DFT results

Calculations on an InCd2CuS4(100) slab [I-42m] (11.3 Å film) with PBEsol yield a theoretical VBM–CBM gap of 0.82 eV.

Calculations on a Bi2Ca3NaH(100) slab [Immm] (11.5 Å film) with HISS+SOC yield a theoretical VBM–CBM gap of 0.00 eV.